Q: What does r2SCAN meta-GGA give for the Hf11N15 (5 1 0) surface (space group C2/m)?
A: The vacuum work function is 4.02 eV.

Task: estimate the r2SCAN meta-GGA result for a dilute solid solution of oxygen in C5TaW4 (space group P6_3/mmc).
Answer: ΔH_sol(O on C site) -1.78 eV, C-site substitutional solution enthalpy of O at solute saturation 2.13 eV and volume change per O atom substituting for C 0.2 Å^3

Task: estimate the r²SCAN+rVV10 result for the Ac2BaO4 (01-15) surface (space group R-3m).
Answer: surface energy γ 0.74 J/m^2

Q: What does r2SCAN meta-GGA give for the BeMgTe3Zn (1 1 0) surface (space group Cc)?
A: The surface energy γ is 0.31 J/m^2.

Q: What does r2SCAN meta-GGA give for the IrO3Sr2 (0 0 1) surface (space group Immm)?
A: The surface energy γ is 0.76 J/m^2.

Q: What does r2SCAN meta-GGA give for the Cd5InMn (1 0 -2) surface (space group P1)?
A: The surface energy γ is 0.52 J/m^2.

Task: estimate the r2SCAN meta-GGA result for Ba2CdF2Li2Te3 (space group Imm2).
Answer: magnetic moment 0.00 μ_B/atom

Q: What does r²SCAN+U+rVV10 give for Co16MoO37Te7 (space group P1)?
A: The magnetic moment is 0.20 μ_B/atom.

Task: estimate the r2SCAN meta-GGA result for NiO18V11 (space group P1) (remark: the magnetic order is undecided).
Answer: magnetic moment 0.63 μ_B/atom

Q: What does r²SCAN+rVV10 give for the (010) surface of AgAuTe4 (space group P2/c)?
A: The surface energy γ is 0.35 J/m^2.

Q: What does r²SCAN+D4 give for Bi2Te (space group P-3m1)?
A: The formation energy per atom is -0.15 eV atom⁻¹.

Q: What does r²SCAN+rVV10 give for AuCoO2 (space group P6_3/mmc) (NSP calculation)?
A: The crystal density is 11.03 g/cm^3 and the E_coh per atom is 4.59 eV atom⁻¹.

Q: What does r2SCAN meta-GGA give for Hf2O8SnTi (space group P2)?
A: The formation energy per atom is -3.17 eV atom⁻¹.

Q: What does r2SCAN meta-GGA give for Li4MgN2 (space group P63mc)?
A: The crystal density is 2.06 g/cm^3, the E_compound − E_competing phases is 19 meV per atom and the E_coh per atom is 3.08 eV atom⁻¹.

Task: estimate the r2SCAN meta-GGA result for Co7Pt24Si (space group Pm-3m).
Answer: highest magnetic moment on any atom 2.30 Bohr magnetons, saturation magnetic polarisation Js 0.54 T, Fermi-level spin polarization magnitude 4 % and energy of the lowest non-ferromagnetic order relative to the ferromagnetic state 8 meV per magnetic atom

Q: What does r²SCAN+U give for HgMnO12Te3 (space group P2) (remark: the magnetic order is undecided)?
A: The magnetic moment is 0.18 μ_B/atom.